{"formula": "sapphire (Al2O3)", "case": "complex of a Mg atom occupying an Al lattice site and a Mg atom occupying an Al lattice site, charge +1, spin 3/2, about C1 symmetry, nucleus: Al with 6 O at 1.83 to 2.01 Å, 1.83 Å from the atom with the most spin, mean of 2 alike", "xc": "r2SCAN on HSE06 geometries", "remark": "the ground state is unsure; the isotropic part lacks core polarization", "a_iso(²⁷Al) [MHz]": -7.41, "axial part b of the aluminum-27 hyperfine interaction (A∥ = A_iso + 2b) [MHz]": 0.26}
{"formula": "wurtzite AlN", "sg": "P6_3mc, hexagonal", "case": "complex of H at an interstitial site and a Mg atom occupying an Al lattice site, charge +1, spin 1/2, about Cs symmetry, nucleus: Al with 4 N at 1.87 to 1.91 Å, 1.91 Å from the atom with the most spin, mean of 2 alike", "xc": "HSE06", "remark": "the isotropic part lacks core polarization", "a_iso(²⁷Al) [MHz]": -25.1, "axial part b of the aluminum-27 hyperfine interaction (A∥ = A_iso + 2b) [MHz]": 0.90}